First-principles data

Task: estimate the transition-state theory on HSE06-D3(BJ)//r2SCAN+rVV10 result for the reaction Cl* + H* → HCl(g) (recombinative desorption) at two bonded surface atoms (In-Cl and P-H) on otherwise clean InP(110) surface (surface supercell of 1.47 nm²) (remark: r2SCAN+rVV10 missed its lab check on barriers; the products lie above the transition state).
Answer: log10 of the rate constant of crossing the barrier in s⁻¹ (400 °C) 2.9, log10 of the rate constant of crossing the barrier in s⁻¹ (550 °C) 4.7 and log10 of the rate constant of crossing the barrier in s⁻¹ (700 °C) 6.0

Q: What does r2SCAN meta-GGA give for W interstitial in a-Ta₃N₅ (charge state +2, averaged over the lowest-energy site in each cell) (remark: this method missed its lab check; a learned potential made the glass; charge or spin leaves the guest in some cells)?
A: The distance from W to its nearest atom is 1.89 Å.

Task: estimate the r2SCAN molecular dynamics result for the recoil ejection of CuI from the surface of I/Cu(111) at a coverage of 6.1 atoms/nm² (whole CuI group kicked away from the surface along its normal, ligands shared with neighbours included, 9 Cu-Cu and 2 I-Cu surface bonds, Cu 2.22 Å below the topmost atom, 0.66 nm² slab cell at 0 K, single trajectory, 5.973 eV recoil).
Answer: force pulling the CuI back (at 187.26 fs) 0.57 eV/Å, force pulling the CuI back (at 229.11 fs) 0.49 eV/Å, force pulling the CuI back (at 264.98 fs) 0.58 eV/Å, force pulling the CuI back (at 312.81 fs) 0.78 eV/Å, force pulling the CuI back (at 366.62 fs) 0.81 eV/Å and force pulling the CuI back (at 438.37 fs) 0.57 eV/Å

Task: estimate the r2SCAN+rVV10 result for a Cl atom (bonded to 3 Rh of the surface; one of 2 alike) of the adsorbed product of the step WCl4* → WCl3* + Cl* (earlier: WCl5 dissociates at its bond to Cl) on pristine rhodium (111) substrate (at a coverage of 1.01/nm²) (remark: the product may have lower forms).
Answer: shortest bond length Cl-Rh (to the surface) 2.42 Å, longest bond length Cl-Rh (to the surface) 2.45 Å and height above the adsorbate-free surface's top heavy atom 1.9 Å